cubic SnW3C (space group Pm-3m) / PBEsol / minimum optical phonon frequency ω_min at the Γ point (imaginary modes negative) -63.22 cm-1
hexagonal BN / GFN1-xTB (tight binding) / minimum optical phonon frequency ω_min at the Γ point (imaginary modes negative) 18.85 cm-1
trigonal Se (space group P3221), at 2 GPa / PET-MAD-S 1.6+D3(BJ) (machine-learned potential) / minimum optical phonon frequency ω_min at the Γ point (imaginary modes negative) 119.7 cm-1
cubic perovskite TiSrO3 / PBEsol (remark: doubtful) / minimum optical phonon frequency ω_min at the Γ point (imaginary modes negative) -79.45 cm-1
orthorhombic AlGaPN (space group Pmm2) / PBEsol / minimum optical phonon frequency ω_min at the Γ point (imaginary modes negative) 149.9 cm-1
tetragonal Pt3Co2Si10 (space group I4/mmm) / MACE-MPA-0 (machine-learned potential) / minimum optical phonon frequency ω_min at the Γ point (imaginary modes negative) 16.05 cm-1
tetragonal SnTiPb2O6 (space group P4/mmm) / MACE-MPA-0 (machine-learned potential) / minimum optical phonon frequency ω_min at the Γ point (imaginary modes negative) -235.6 cm-1
trigonal SnRb2F6 (space group P-3m1) / PBE / minimum optical phonon frequency ω_min at the Γ point (imaginary modes negative) 30.60 cm-1 / mean electronic dielectric constant ε∞ 2.103 / polarization-averaged long-wavelength refractive index 1.450 / birefringence Δn (ne − no) -0.015
orthorhombic Sn2SiGeO8 (space group Cmmm) / PBEsol / minimum optical phonon frequency ω_min at the Γ point (imaginary modes negative) 119.6 cm-1
C40 TaSi2 (space group P6222) / PBEsol / minimum optical phonon frequency ω_min at the Γ point (imaginary modes negative) 108.9 cm-1
ZnHgS2 (space group P3m1) / PBEsol / minimum optical phonon frequency ω_min at the Γ point (imaginary modes negative) 39.72 cm-1
ZrNbN2 (space group P4/mmm) / PBEsol / minimum optical phonon frequency ω_min at the Γ point (imaginary modes negative) 159.9 cm-1
CuGaS2 (space group P4/mmm) / PBEsol / minimum optical phonon frequency ω_min at the Γ point (imaginary modes negative) 72.33 cm-1
Ga4PAs2Sb (space group I-42m), on the lattice of In4PAs2Sb / GFN1-xTB (tight binding) / minimum optical phonon frequency ω_min at the Γ point (imaginary modes negative) 66.09 cm-1
hexagonal ZrTaSe2 (space group P-6m2) / SevenNet-0 (machine-learned potential) / minimum optical phonon frequency ω_min at the Γ point (imaginary modes negative) 38.75 cm-1
trigonal SnSSe (space group P-3m1), +1.5% (0001) biaxial strain, out-of-plane dimension fixed / PET-MAD-S 1.6+D3(BJ) (machine-learned potential) / minimum optical phonon frequency ω_min at the Γ point (imaginary modes negative) 25.59 cm-1
2H-CuScO2 (space group P6_3/mmc), ε_biax = -2.4% in the (10-10) plane / PBEsol / minimum optical phonon frequency ω_min at the Γ point (imaginary modes negative) 27.57 cm-1
trigonal Co2Mn (space group P-3m1), under 2.5 GPa / PET-OMAD-S (machine-learned potential) / minimum optical phonon frequency ω_min at the Γ point (imaginary modes negative) 137.7 cm-1
tetragonal Ti2SnSrS6 (space group P4/mmm) / MACE-MPA-0 (machine-learned potential) / minimum optical phonon frequency ω_min at the Γ point (imaginary modes negative) -134.8 cm-1
rhombohedral Zn2STe (space group R3m), ε_biax = -1.6% in the (0001) plane / PBEsol / minimum optical phonon frequency ω_min at the Γ point (imaginary modes negative) 50.91 cm-1
TiS2 (space group P-3m1) / PBE+D3(BJ) / minimum optical phonon frequency ω_min at the Γ point (imaginary modes negative) 169.3 cm-1
tetragonal ScMgTe2I (space group I-4m2) / PBEsol / minimum optical phonon frequency ω_min at the Γ point (imaginary modes negative) -25.04 cm-1
ScAu2 (space group P6/mmm), at 3 GPa / r2SCAN / minimum optical phonon frequency ω_min at the Γ point (imaginary modes negative) 47.73 cm-1
trigonal Al2InP2As (space group P3m1), shear strain of +1.12% between the [1-100] and [11-20] directions / PBE / minimum optical phonon frequency ω_min at the Γ point (imaginary modes negative) 54.75 cm-1
rutile SnO2 (space group P42/mnm), +2% biaxial strain in the (001) plane, other dimensions held / PBE / minimum optical phonon frequency ω_min at the Γ point (imaginary modes negative) 130.2 cm-1
tetragonal CdMgTe2 (space group P-4m2) / PET-OMat-S (machine-learned potential) / minimum optical phonon frequency ω_min at the Γ point (imaginary modes negative) 43.67 cm-1
tetragonal Pb2CaSrO6 (space group P4/mmm) / MACE-MPA-0 (machine-learned potential) / minimum optical phonon frequency ω_min at the Γ point (imaginary modes negative) -217.8 cm-1
orthorhombic Al2GaP3 (space group Imm2), same cell size and shape as GaAl2As3 / PBEsol / minimum optical phonon frequency ω_min at the Γ point (imaginary modes negative) 116.8 cm-1 / mean electronic dielectric constant ε∞ 9.642
rhombohedral InTlCd4Sr2 (space group R-3m) / PET-OMAD-S (machine-learned potential) / minimum optical phonon frequency ω_min at the Γ point (imaginary modes negative) 35.35 cm-1
tetragonal Fe3MnN (space group P4/mmm) / MACE-MPA-0 (machine-learned potential) / minimum optical phonon frequency ω_min at the Γ point (imaginary modes negative) 134.4 cm-1
cubic In3Mg (space group Pm-3m) / PBEsol / minimum optical phonon frequency ω_min at the Γ point (imaginary modes negative) 64.70 cm-1
InAlPAs (space group P3m1), -0.5% biaxial strain in the (0001) plane / SevenNet-0+D3(BJ) (machine-learned potential) / minimum optical phonon frequency ω_min at the Γ point (imaginary modes negative) 64.04 cm-1